First-principles data

PBE gives the neutral Ba vacancy in tetragonal BaTiO₃ (biaxially strained by -1% in the (001) plane, supercell of 40 atoms, pure-element chemical potentials) a formation energy of 8.1 eV.

PBE predicts that PdAu (11-20) (R-3m, no. 166) (8.6 Å thick) has an E_surf of 1.3 J m-2.

LDA gives the (100) surface of Si2CN4 (Aea2) (5.5 Å film) a calculated VBM–CBM gap of 3.4 eV.

PBEsol predicts that ordered KBr₀.₅Cl₀.₅ (P4/mmm, no. 123) has an ω_max(Γ) of the simulation cell of 141.5 cm-1 and an energy of mixing ΔE_mix (reference states: KCl and KBr, both in space group Fm-3m) of 9.307 meV atom⁻¹.

LDA gives FePt₂Ni (P4/mmm, no. 123) a magnetic moment per atom of 1.0 μB per atom.

rev-vdW-DF2 gives CrPSe₄ (C2/m, no. 12) a magnetic moment per atom of 0.5 μB per atom.

PBE gives the (100) surface of GaAl4As5 (Imm2) (4.1 Å film) an E_surf of 0.5 J m-2.

PBEsol predicts that Pb₃GeSn₂ (010) (Imm2, no. 44) (20.9 Å thick) has a mean nearest-neighbour distance of 2.793 Å, a z_max − z_min of the slab's atomic positions of 19.22 Å and a shortest interatomic distance d_min of 2.706 Å.

PBE gives a film with its surfaces parallel to the (110) planes of CoFe (about 8 Å thick, with aluminum in place of the outermost iron) a mean nearest-neighbour distance of 2.412 Å, a thickness d from the bottommost to the topmost atom of 6.142 Å and a shortest interatomic distance between a substituted site and the remainder of the film of 2.468 Å.

PBE0@PBE predicts that an isolated sheet of ordered Mo₀.₅W₀.₅Te₂ (C2/m, no. 12) (1-layer) has an electron affinity (EA) of 3.1 eV.

HSE06@PBE gives Y₂HfO₅ (001) (Cmcm, no. 63) (10.9 Å thick) an ionisation energy of 5.6 eV.

r2SCAN predicts that CoPdGe (100) (P4/nmm, no. 129) (8.9 Å thick) has an average DOS within approximately ±0.2 eV of the Fermi level of 0.485 states/eV per atom, a spin polarisation in the vicinity of the Fermi level of -26.62 % and a maximum local spin moment of 1.724 μ_B.

revTPSS gives rhombohedral BiI₃ a hole effective mass mh* harmonically averaged over directions of 1.251 m_0.

PBE+D3(BJ) predicts that S (C2, no. 5) (remark: doubtful) has a calculated VBM–CBM gap of 1.8 eV. Experimentally, S (Fddd) has a band gap of 2.5 eV.

revPBE predicts that NiSiAs (110) (F-43m, no. 216) (7.9 Å thick) has a work function of 4.4 eV.

PET-OMat-S (machine-learned potential) gives an Au-on-Ag substitution in Na₃AgIn₂ (Fd-3m, no. 227) (1 of 4 replaced) a substitution energy of -0.6 eV.

HSE06@PBE gives o-HfO₂ (100) (Pca2₁, no. 29) (7.8 Å thick) an ionisation energy of 8.4 eV.

LDA predicts that Zn₃S₂Se (010) (Cc, no. 9) (11.4 Å thick) has a mean nearest-neighbour distance of 2.276 Å, a z_max − z_min of the slab's atomic positions of 9.906 Å and a shortest interatomic distance d_min of 2.218 Å.

SevenNet-l3i5 (machine-learned potential) predicts that a neutral Ge-on-Ti antisite defect in HfTi₂GeO₈ (P2/m, no. 10) (24-atom supercell, referenced to the pure elements) has a formation energy of 4.4 eV.

rev-vdW-DF2 predicts that wurtzite GaP (10-10) (10.1 Å thick) has an ionisation energy of 5.3 eV. Experiment gives GaP (F-43m) an ionisation energy of 6.05 eV.

PBEsol predicts that the (110) surface of B2 GaCo (Pm-3m) (16.3 Å film) has a work function of 4.9 eV.

revTPSS gives ordered Sc₀.₅Al₀.₅N (P-4m2, no. 115) a volume of 13 Å^3/atom.

PBEsol gives a Pb-on-Bi substitution in mullite-type Bi₂Al₄O₉ (1 of 4 replaced) a substitution energy of 1.6 eV.

GLLB-SC predicts that an isolated sheet of Mg₂CaCl₆ (C2/m, no. 12) (1-layer) has a calculated VBM–CBM gap of 9.5 eV.